DFT results

| Formula | Symmetry | Functional | Result |
|---|---|---|---|
| InSbS | C2/m | r²SCAN+SOC | magnitude of the valence-band spin splitting 0.00 meV; valence-band spin-splitting constant 0.00 eV Å; conduction-band spin splitting Δc 0.00 meV; coefficient α of the linear-in-k spin splitting in the conduction band 0.00 eV Å |
| Ag2HgSiTe2Se2 | Fmm2 | r²SCAN+SOC | magnitude of the valence-band spin splitting 26 meV; valence-band spin-splitting constant 0.49 eV Å; conduction-band spin splitting Δc 42 meV; coefficient α of the linear-in-k spin splitting in the conduction band 1.5 eV Å |
| Ra2SnO4 | I4/mmm | r²SCAN+SOC | magnitude of the valence-band spin splitting 0.00 meV; valence-band spin-splitting constant 0.00 eV Å; conduction-band spin splitting Δc 0.00 meV; coefficient α of the linear-in-k spin splitting in the conduction band 0.00 eV Å |
| NaLi2AsBr6 | R3 | r²SCAN+SOC | magnitude of the valence-band spin splitting 100 meV; conduction-band spin splitting Δc 77 meV |
| CaGaAlSe4 | P4/nbm | r²SCAN+SOC | magnitude of the valence-band spin splitting 0.00 meV; valence-band spin-splitting constant 0.00 eV Å; conduction-band spin splitting Δc 0.00 meV; coefficient α of the linear-in-k spin splitting in the conduction band 0.00 eV Å |
| SrPd(PO4)2 | P-3 | r²SCAN+SOC | magnitude of the valence-band spin splitting 0.00 meV; valence-band spin-splitting constant 0.00 eV Å; conduction-band spin splitting Δc 0.00 meV; coefficient α of the linear-in-k spin splitting in the conduction band 0.00 eV Å |
| NaLiPdO2 | Imm2 | r²SCAN+SOC | magnitude of the valence-band spin splitting 0.00 meV; conduction-band spin splitting Δc 28 meV |
| Pd(O2)F2 | P-1 | r²SCAN+SOC | magnitude of the valence-band spin splitting 0.00 meV; valence-band spin-splitting constant 0.00 eV Å; conduction-band spin splitting Δc 0.00 meV; coefficient α of the linear-in-k spin splitting in the conduction band 0.00 eV Å |
| Cs2TlAlF6 | Fm-3m | r²SCAN+SOC | magnitude of the valence-band spin splitting 0.00 meV; valence-band spin-splitting constant 0.00 eV Å; conduction-band spin splitting Δc 0.00 meV; coefficient α of the linear-in-k spin splitting in the conduction band 0.00 eV Å |
| Ba4MgGe2N6 | Fddd | r²SCAN+SOC | magnitude of the valence-band spin splitting 0.00 meV; valence-band spin-splitting constant 0.00 eV Å; conduction-band spin splitting Δc 0.00 meV; coefficient α of the linear-in-k spin splitting in the conduction band 0.00 eV Å |
| K2LiSnF6 | R-3m | r²SCAN+SOC | magnitude of the valence-band spin splitting 0.00 meV; valence-band spin-splitting constant 0.00 eV Å; conduction-band spin splitting Δc 0.00 meV; coefficient α of the linear-in-k spin splitting in the conduction band 0.00 eV Å |
| In4SnSe4 | Pa-3 | r²SCAN+SOC | magnitude of the valence-band spin splitting 0.00 meV; valence-band spin-splitting constant 0.00 eV Å; conduction-band spin splitting Δc 0.00 meV; coefficient α of the linear-in-k spin splitting in the conduction band 0.00 eV Å |